Simulation summary

[r²SCAN] amorphous phase of In-Ga-Zn-O with 3:1:1 cation stoichiometry, O atom (bonded to 2 In and 1 Ga; 3.98 Å from the defect) at interstitial H (charge -1; as a hydroxyl; nearest metals Ga at 2.6 Å, Ga at 2.7 Å, In at 2.7 Å, In at 2.8 Å and In at 3.2 Å) (remark: such values missed their lab check; a learned potential made the glass; metals trap two of the electrons, and in HSE06 such forms are almost never as stable as charge +1): quadrupole coupling C_Q of ¹⁷O = 5.88 MHz, field-gradient asymmetry η = 0.47